DFT results

Task: estimate the r2SCAN meta-GGA result for Sr2AlSbS5 (Cmc21, no. 36).
Answer: powder d_eff 5.67 pm/V, maximum second-order NLO coefficient d for co-polarized fundamental and SH waves 7.22 pm/V and nonlinear optical Miller delta δM 0.044 pm/V

Q: What does r2SCAN meta-GGA give for BaZnOTe (P63mc, no. 186)?
A: The powder d_eff is 2.38 pm/V, the maximum second-order NLO coefficient d for co-polarized fundamental and SH waves is 5.84 pm/V and the nonlinear optical Miller delta δM is 0.026 pm/V.

Q: What does r2SCAN meta-GGA give for ZnAlAsS (R3m, no. 160)?
A: The powder d_eff is 16.2 pm/V, the maximum second-order NLO coefficient d for co-polarized fundamental and SH waves is 23.0 pm/V and the nonlinear optical Miller delta δM is 0.085 pm/V.

Q: What does r2SCAN meta-GGA give for zinc indium aluminum telluride (ZnInAlTe4) (I-4, no. 82)?
A: The powder d_eff is 55.7 pm/V, the maximum second-order NLO coefficient d for co-polarized fundamental and SH waves is 76.1 pm/V and the nonlinear optical Miller delta δM is 0.161 pm/V.